At the HSE06 level, interstitial O near the interface of SiO2 on the polar faces of 4H-SiC (0.3 Å into the 4H-SiC from interface 1, the Si face, (0001), of 4H-SiC against SiO2, bonded to 1 C + 1 Si at charge 0, bonded to 2 Si at charge -2) (remark: one site in one model; the defect moves or rebonds away from this site; its depth differs with its charge) shows a total spin magnetic moment (q = -2) of 0.00 μ_B, a shortest bond distance from the O atom, to a neighbouring Si, charge state -2 of 1.589 Å and an IAO partial charge on O (charge state -2) of -0.90 e.

According to HSE06, O_i near the a-ZrO$_2$/a-Al$_2$O$_3$ interface (amorphous Al$_2$O$_3$ layer, 5.1 Å away from interface 2, bonded to 2 oxygen when the charge is +2 and to 3 aluminum when it is -2) (remark: one site in one model; the defect moves or rebonds away from this site) has a total spin magnetic moment (q = -1) of 1 μ_B, a shortest bond distance from the O atom, to a neighbouring Al, charge state -1 of 1.799 Å, an IAO partial charge on O (charge state -1) of -0.89 e and a maximum Hirshfeld spin moment on a single atom (O), charge state -1 of 0.72 μ_B.

According to HSE06, Ga at the As site near the In$_{0.5}$Ga$_{0.5}$As(110) interface with Al$_2$O$_3$ on top (0.7 Å into the In0.5Ga0.5As from interface 1, the upper (110) face of In0.5Ga0.5As against Al2O3, at a site bonded to 1 Al + 2 Ga + 1 In) (remark: one site in one model) has a total spin magnetic moment (q = +1) of 1 μ_B, a shortest bond distance from the Ga atom, to a neighbouring O, charge state +1 of 1.967 Å, an IAO partial charge on Ga (charge state +1) of 0.12 e and a maximum Hirshfeld spin moment on a single atom (Ga), charge state +1 of 0.27 μ_B.

At the HSE06 level, As on Se's site in free-standing monolayer GaSe (remark: such sites, shapes and spins missed their lab check) shows a total spin magnetization for charge state -1 of 0.0 μ_B, a separation between the As atom and its closest neighbour, Ga, for q = -1 of 2.42 Å and a net Bader charge of As in the -1 charge state of -0.65 e.